(101) face of α-cristobalite (SiO<sub>2</sub>) bearing 4.9 single silanols (≡Si–OH) per square nanometre, reaction O-ZrCl3* + H → O-ZrCl2* + HCl (ligand's removal by a hydrogen atom; following O-H* + ZrCl4 → O-ZrCl3* + HCl; the grafted Zr is bonded to one O and one OH of the surface), cell area 1.63 nm²; HSE06-D3(BJ)//r2SCAN+rVV10; slab LUMO energy relative to vacuum after the reaction step (any gaseous product removed) -2.42 eV
(0001) surface of 4H-SiC with H adsorbed on the remaining sites, reaction CH3* + H* → CH2* + H2(g) (elimination from an adsorbed fragment; the group's H leaves with the other site's H, and its C atom bonds to that site) at two neighbouring top atoms (Si-CH3 and Si-H), cell area 0.98 nm²; HSE06-D3(BJ)//r2SCAN+rVV10 (remark: its k-points omit Γ, so the gap may be too wide); slab LUMO energy relative to vacuum after the reaction step (any gaseous product removed) -2.65 eV
(111) surface of silicon with every outermost atom terminated by a single hydrogen atom, etch step (*Si)GeF3 + HF(g) → *SiH + GeF4(g) (HF breaking the last Ge-Si back bond), cell area 1.15 nm²; HSE06-D3(BJ)//r2SCAN+rVV10 (remark: its k-points omit Γ, so the gap may be too wide); lowest unoccupied energy level of the slab relative to vacuum after the reaction step and removal of any gaseous product -3.42 eV